Computed values

We ran r2SCAN meta-GGA on Al₃Zr(001) surface [I4/mmm, No. 139] (D023 structure, 17.2 Å slab, relaxed in the 1×1 cell, cut between atomic planes 2.14 Å apart, with 1 Al per cell outermost on one side and 2 Al per cell on the other, on the side cut with 2 Al per cell outermost, for the outermost Al atom) (remark: r2SCAN probably overstates the clean faces' magnetism) and found that its atomic displacement along the outward surface normal from the bulk-truncated position is -0.11 Å, its in-plane shift Δr∥ from the bulk lattice site is 0.00 Å, its QTAIM atomic charge is -0.10 e, its minimum Al-Al distance is 2.828 Å and its on-site magnetic moment m is 0.01 μ_B. When TaN(101̄0) surface [P6̄2m, No. 189] (ε-phase structure, 18.0 Å slab, relaxed in the 1×1 cell, cut between atomic planes 1.50 Å apart, with Ta and N outermost on one side and Ta on the other, on the side cut with Ta outermost, for the outermost Ta atom) is calculated with r2SCAN meta-GGA (remark: r2SCAN probably overstates the clean faces' magnetism; may depend on the slab's thickness), the atomic displacement along the outward surface normal from the bulk-truncated position is -0.17 Å, the in-plane shift Δr∥ from the bulk lattice site is 0.12 Å, the QTAIM atomic charge is 1.45 e, the d_min(Ta-N) is 2.069 Å and the on-site magnetic moment m is 0.36 μ_B. When the non-close-packed step running along [112̄] on the (111) surface of CoSi₂ (bulk-terminated fluorite, vicinal (597) with 13.2 Å wide terraces capped by a full Si-Co-Si triple layer, one-triple-layer-high step, step termination ranked third by PBEsol energy with chemical potentials midway between their limits, lowest-coordinated atom 4-fold Co, Si-poor by 1 atom per step repeat, mean over Co sites with 7 neighbours inside 2.76 Å) is calculated with DFT (PBEsol), the outward displacement from the bulk position normal to the vicinal surface is 0.03 Å, the average change from bulk in the lengths of bonds to neighboring atoms is -0.4 % and the occupied d-band center relative to the Fermi level is -2.16 eV. We ran r2SCAN meta-GGA on TiSi₂(011̄2) surface [P6₂22, No. 180] (C40 structure, 15.3 Å slab, relaxed in the 1×1 cell, cut between atomic planes 0.44 Å apart, with 1 Si per cell outermost on one side and 2 Si per cell on the other, on the side cut with 2 Si per cell outermost, for the Si atom 0.62 Å below the outermost atom) (remark: r2SCAN probably overstates the clean faces' magnetism) and found that its atomic displacement along the outward surface normal from the bulk-truncated position is -0.68 Å, its in-plane shift Δr∥ from the bulk lattice site is 1.09 Å, its QTAIM atomic charge is -0.35 e and its minimum Si-Si distance is 2.321 Å. We ran DFT (PBEsol) on a kink in a close-packed, triangular-microfaceted step of type B bounding the (111) terrace of Ir [Fm3̄m, No. 225] (unreconstructed kinked (17 19 9) surface with 7.8 Å terraces and a kink every 12.2 Å, mean over Ir sites with CN = 7 (r_cut = 3.25 Å)) and found that its outward displacement from the bulk position normal to the vicinal surface is -0.14 Å, its average change from bulk in the lengths of bonds to neighboring atoms is -2.4 % and its occupied d-band center relative to the Fermi level is -2.94 eV. We ran DFT (PBEsol) on a kink in the A step (close-packed, with a square microfacet) on the (111) surface of Pt [Fm-3m] (unreconstructed, from the vicinal (659) surface with kinks 9.7 Å apart and terraces 9.1 Å wide, for the Pt atom with 6 neighbours within 3.32 Å) and found that its outward displacement from the bulk position normal to the vicinal surface is -0.23 Å, its average change from bulk in the lengths of bonds to neighboring atoms is -3.9 % and its occupied d-band center relative to the Fermi level is -2.56 eV. We ran DFT (PBEsol) on a step kink (step edge ∥ [11̄1]) on the (110) surface of AlNi [Pm3̄m, No. 221] (unreconstructed vicinal (6 5 2̄) surface, kink spacing 8.3 Å, terrace width 7.7 Å, kink short by 0.5 Al atoms relative to bulk and terraces, Al atom with 9 neighbours within 2.98 Å) and found that its outward displacement from the bulk position normal to the vicinal surface is 0.04 Å and its average change from bulk in the lengths of bonds to neighboring atoms is 0.3 %. When the (100) surface of CaF2 [Fm-3m] (fluorite-type structure, 16.3 Å slab, relaxed in the 1×1 cell, a cut that shares one atomic plane's atoms between the two sides, with F outermost on both sides, for the outermost F atom) is calculated with r2SCAN meta-GGA (remark: may depend on the slab's thickness), the atomic displacement along the outward surface normal from the bulk-truncated position is -0.25 Å, the in-plane shift Δr∥ from the bulk lattice site is 0.00 Å, the QTAIM atomic charge is -0.84 e and the d_min(F-Ca) is 2.2 Å. We ran r2SCAN meta-GGA on IrSi(101) surface [Pnma, No. 62] (MnP-type, lattice axes b < a < c, slab thickness 16.6 Å, relaxed 1×1, cut between layers separated by 0.98 Å, Si outermost on each side, Si lying 0.17 Å under the outermost atom) and found that its atomic displacement along the outward surface normal from the bulk-truncated position is -0.08 Å, its in-plane shift Δr∥ from the bulk lattice site is 0.06 Å, its QTAIM atomic charge is 1.04 e and its d_min(Si-Ir) is 2.39 Å. We ran r2SCAN meta-GGA on Al₂Cu(001) surface [I4/mcm, No. 140] (C16 structure, 16.8 Å slab, relaxed in the 1×1 cell, cut between atomic planes 1.20 Å apart, with Cu outermost on one side and Al on the other, on the side cut with Al outermost, for the outermost Al atom) and found that its atomic displacement along the outward surface normal from the bulk-truncated position is -0.24 Å, its in-plane displacement from the bulk position, smallest of 2 distinct values is 0.05 Å, its lateral displacement from the bulk site, the higher of its 2 distinct values is 0.06 Å, its Bader partial charge QB (min. of 2 distinct values) is 0.78 e, its net Bader charge, the higher of its 2 different values is 0.81 e and its nearest-neighbor Al–Cu distance (smaller of 2 distinct values) is 2.453 Å. When CaO(110) surface [Fm3̄m, No. 225] (slab thickness 15.2 Å, 1×1 surface unit cell, geometry optimized, interplanar distance at the cut 1.69 Å, mixed Ca/O termination on both faces, O at depth 0.03 Å from the uppermost atom) is calculated with r2SCAN meta-GGA, the atomic displacement along the outward surface normal from the bulk-truncated position is -0.15 Å, the in-plane shift Δr∥ from the bulk lattice site is 0.00 Å, the QTAIM atomic charge is -1.52 e and the d_min(O-Ca) is 2.256 Å. When the (111) surface of TiO2 [P42/mnm] (rutile-type structure, 15.3 Å slab, relaxed in the 1×1 cell, a corrugated cut whose sides interlock by 0.24 Å, with O outermost on both sides, on one of the slab's two faces, for the O atom 2.11 Å below the outermost atom) is calculated with r2SCAN meta-GGA (remark: may depend on the slab's thickness; the clean faces are a reconstruction, which may need heat to form), the atomic displacement along the outward surface normal from the bulk-truncated position is 0.01 Å, the in-plane shift Δr∥ from the bulk lattice site is 0.18 Å, the QTAIM atomic charge is -1.18 e and the d_min(O-Ti) is 1.873 Å. We ran r2SCAN meta-GGA on the (101) surface of ZrSi2 [Cmcm] (C49 structure, axes c < a < b, 13.0 Å slab, relaxed in the 1×1 cell, a cut that shares one atomic plane's atoms between the two sides, with Si outermost on one side and Zr and Si on the other, on the side cut with Si outermost, for the outermost Si atom) (remark: may depend on the slab's thickness) and found that its atomic displacement along the outward surface normal from the bulk-truncated position is -0.94 Å, its in-plane shift Δr∥ from the bulk lattice site is 1.61 Å, its QTAIM atomic charge is -0.48 e and its minimum Si-Si distance is 2.339 Å. When TaLiO₃(101̄1) surface [R3c, No. 161] (LiNbO3-type structure, 16.9 Å slab, relaxed in the 1×1 cell, a corrugated cut whose sides interlock by 0.60 Å, with O outermost on both sides, on one of the slab's two faces, for the outermost Li atom) is calculated with r2SCAN meta-GGA (remark: may depend on the slab's thickness; the slab may have begun to change phase, so it may depend on the thickness), the atomic displacement along the outward surface normal from the bulk-truncated position is 0.62 Å, the in-plane shift Δr∥ from the bulk lattice site is 1.40 Å, the QTAIM atomic charge is 0.91 e and the d_min(Li-O) is 1.796 Å. We ran r2SCAN meta-GGA on GaN(110) surface [F4̄3m, No. 216] (slab thickness 19.1 Å, 1×1 surface unit cell, geometry optimized, interplanar distance at the cut 1.59 Å, mixed Ga/N termination on both faces, N at depth 1.60 Å from the uppermost atom) and found that its atomic displacement along the outward surface normal from the bulk-truncated position is 0.00 Å, its in-plane shift Δr∥ from the bulk lattice site is 0.01 Å, its QTAIM atomic charge is -1.60 e and its d_min(N-Ga) is 1.934 Å.